{"compound": "O diffusion along the coincidence interface of Mo(110) with TiN(001)", "system": "near-coincidence 12:10 cell, rotated through 26.2°, TiN layer under -1.9% and -4.1% in-plane strain", "method": "RPBE", "remark": "the same calculation in r2SCAN missed its lab check; an idealized interface", "migration barrier of the interstitial O (along [-111]) [eV]": 1.18, "migration barrier of the interstitial O (along [1-12]) [eV]": 1.18}
{"compound": "O diffusion along the coincidence interface of Rh(111) with Al-terminated α-Al2O3(0001)", "system": "matched at 3:1 surface cells, rotated by 30°, Al2O3 strained by -2.2% and -2.2%", "method": "PBEsol", "remark": "the same calculation in r2SCAN missed its lab check; an idealized interface; some host atoms leave their sites in the lowest form; the cell's two interfaces act on each other across the thin layer", "migration barrier of the interstitial O (along [-101]) [eV]": 0.98, "migration barrier of the interstitial O (along [1-21]) [eV]": 0.98}
{"compound": "diffusion of oxygen along the Σ3 (111)[1-10] symmetrical tilt grain boundary in body-centered cubic tantalum", "method": "PBEsol", "remark": "the same calculation in r2SCAN missed its lab check", "migration barrier of the interstitial O (along [1-10]) [eV]": 1.81, "migration barrier of the interstitial O (along [11-2]) [eV]": 1.81}
{"compound": "volume diffusion of O in BCC W", "method": "RPBE", "remark": "the same calculation in r2SCAN missed its lab check", "migration barrier of the interstitial O [eV]": 0.21}